Calculated properties

## monoclinic Cu2Y3Zn4 (C2/m, no. 12)
MACE-MPA-0 (machine-learned potential) results
heat of formation: -0.34 eV atom⁻¹

## monoclinic Nb2Ta9 (C2/m, no. 12), (001) face, 10.9 Å thick film
rev-vdW-DF2 results
density of states within about 0.2 eV of the Fermi energy: 1.319 states/eV per atom

## AlBP2 (Pmn21), neutral Al vacancy, 32-atom cell, from the pure elements
PET-OMat-S (machine-learned potential) results
defect formation enthalpy ΔHf: 2.68 eV

## tetragonal CoRh (I41/amd, no. 141), (110) face, 9.0 Å thick film
DFT (PBEsol) results
total magnetic moment per atom: 1.07 μ_B/atom

## monoclinic AsIn4NP2 (Cm, no. 8), (010) face, 8.0 Å thick film
r2SCAN meta-GGA results
γ_surf: 0.59 J m-2

## orthorhombic Ga2InN3 (Pmn21, no. 31)
HSE06 hybrid DFT results
calculated band gap: 1.73 eV

## rhombohedral AuSbSn2 (R3m, no. 160)
MACE-MPA-0 (machine-learned potential) results
elastic stiffness constant C44: 14.76 GPa
Poisson's ratio νH in the Hill approximation: 0.393
polycrystalline longitudinal elastic wave velocity vl: 2.766 km/s
polycrystalline transverse sound velocity: 1.163 km/s
ΘD (elastic): 130.1 K

## La2IrPd (Fm-3m), (110) surface, 7.6 Å film
r2SCAN+SOC results
E_vac − EF: 2.97 eV

## orthorhombic As2Ga2InSb (Imm2, no. 44), (100) face, 8.4 Å thick film
MS2 results
remark: doubtful: it includes the strain energy of another functional's geometry
γ_surf: 0.53 J m-2

## cubic VW (Pm-3m, no. 221), Zr on the vanadium site, 1 out of 16
AM05 results
density of states within about 0.4 eV of the Fermi energy: 0.931 states/eV per atom

## Ba3As2P (P-62m), neutral Ba vacancy (site 1 of 2), 36-atom cell
optB88-vdW results
remark: doubtful: the moment doesn't fit the electron count, so bands are partly filled on this k-mesh
net spin magnetic moment per cell: 1.645 μ_B
maximum site-projected spin moment: 0.259 μ_B

## trigonal CoNi3Pt2 (P3m1, no. 156), (11-20) face, 6.6 Å thick film
DFT (PBEsol) results
density of states within about 0.2 eV of the Fermi energy: 1.458 states/eV per atom
DOS spin polarization near EF: -64.69 %
maximum site-projected spin moment: 1.992 μ_B

## hexagonal Co2GaHf (P63/mmc, no. 194)
r2SCAN+rVV10 results
heat of formation: -0.28 eV atom⁻¹

## monoclinic AlGaNP (Cm, no. 8), neutral N-site vacancy (site 1 of 3), 36-atom host supercell
HSE06 hybrid DFT results
calculated largest eigenvalue gap in the neighborhood of the Fermi level: 0.701 eV
calculated energy gap between occupied and unoccupied states: 0.000 eV

## Zn2Hg2SeTe2S (P1)
DFT (PBEsol) results
atomic volume: 27.3 Å³ per atom

## AuAg2In (I4/mmm), neutral Au vacancy, 36-atom cell
r2SCAN+SOC results
density of states within about 0.4 eV of the Fermi energy: 0.292 states/eV per atom

## rhombohedral Ba2PdSe (R-3m, no. 166)
SevenNet-l3i5 (machine-learned potential) results
heat of formation: -1.23 eV atom⁻¹

## tetragonal Al2CoTi (P4/mmm, no. 123), neutral Co-site vacancy, supercell size: 32 atoms, reference: pure elements
HSE06 hybrid DFT results
remark: doubtful: it includes the strain energy of another functional's geometry
defect formation enthalpy ΔHf: 0.73 eV

## trigonal Al2MoO9Sr3 (P-3m1, no. 164), neutral Sr-site vacancy (site 2 of 2), 45-atom host supercell
DD-r2SCANH results
calculated largest eigenvalue gap in the neighborhood of the Fermi level: 2.104 eV
calculated energy gap between occupied and unoccupied states: 1.294 eV
net spin magnetic moment per cell: 2 μ_B
maximum site-projected spin moment: 0.484 μ_B

## tetragonal PtTi (P4/mmm, no. 123), neutral O interstitial, supercell size: 32 atoms, chemical potential limit: Ti-rich
DFT (PBEsol) results
defect formation enthalpy ΔHf: -2.83 eV

## monoclinic Ag5Mg2Pd5 (C2/m, no. 12)
EAM (force field) results
remark: doubtful: it relaxed to a cell whose proportions differ from the given one's by over 8%
incompressibility: 101 GPa

## GaAlAsSb (Pmm2), (100) surface, 10.5 Å film
mTASK results
E_vac − E_CBM: 3.64 eV

## B20 AlPt (P213, no. 198), Ru on the Al site, 1 out of 16
r2SCAN+D3(BJ)-ATM results
energy of substitution: 3.74 eV

## tetragonal AuNiSn4 (P4/mmm, no. 123), (101) face, 3.7 Å thick film
HSE06 hybrid DFT results
density of states within about 0.2 eV of the Fermi energy: 0.433 states/eV per atom

## Ga3AlP2As2 (P-4m2), Be substituting for Al, 1 in 4
HSE06 hybrid DFT results
calculated largest eigenvalue gap in the neighborhood of the Fermi level: 2.012 eV
calculated energy gap between occupied and unoccupied states: 0.000 eV

## CsRb3K2Bi2 (P3m1), neutral K-on-Rb antisite (next to 4 Bi, 1 Cs, 3 K and 3 Rb), 32-atom cell
HSE06 hybrid DFT results
average outward relaxation of the first-neighbor shell around the defect: -0.025 angstrom
largest host-atom relaxation distance: 0.076 angstrom

## orthorhombic LaPTe (Pnma, no. 62), (010) face, 8.0 Å thick film
HSEsol results
remark: doubtful: it includes the strain energy of another functional's geometry
γ_surf: 0.80 J m-2

## TiRuAl5 (P4/mmm), Nb substituting for Ti, 1 in 4
r2SCAN-L results
density of states within about 0.4 eV of the Fermi energy: 0.421 states/eV per atom

## MgY2CoO6 (R-3), (11-20) surface, 5.4 Å film
DFT (PBEsol) results
E_vac − EF: 5.62 eV

## Cu4Zn4Al (I4/mmm), (110) surface, 11.0 Å film
r2SCAN meta-GGA results
calculated band gap: 0.00 eV

## tetragonal AgCa2Cd (P4/mmm, no. 123)
RPA@r2SCAN results
energy relative to the composition-weighted average of CaAg and CaCd in their Pm-3m forms: 19.63 meV per atom

## Ge3Sn2Pb3 (Fmm2)
SevenNet-l3i5 (machine-learned potential) results
Hill-averaged shear modulus GH: 5.57 GPa
Young's modulus (Voigt–Reuss–Hill average): 15.92 GPa
frequency of the highest optical mode at Γ in the computed cell: 200.2 1/cm
Poisson's ratio νH in the Hill approximation: 0.429
polycrystalline longitudinal elastic wave velocity vl: 2.620 km/s
polycrystalline transverse sound velocity: 0.925 km/s